Calculations on the band of the Si-N stretch of NH2 bonded to Si (one mode per cell) at the reacting site after the step N-H* + Hf(NEtMe)4 → N-Hf(NEtMe)3* + HNEtMe on α-cristobalite SiO2(101) surface with 4.9 NH2/nm² (A_cell = 1.6 nm²) with DFT (PBEsol) (remark: not checked against measurements; one of several forms of this termination; the product may have lower forms) yield an absolute IR intensity A per cell (E-field perpendicular to the surface) of 3.5 km/mol.

Calculations on the band of the C-H stretch of CH bonded to three Si (one mode per cell) at the reacting site before the step Cl* + H* → HCl(g) (at the two atoms of one dimer (Si-Cl and C-H)) on otherwise clean Si(001)-2×1 (2.4 nm² cell) with rev-vdW-DF2 (remark: not checked against measurements) yield an absolute IR intensity A per cell (E-field perpendicular to the surface) of 0.0 km/mol.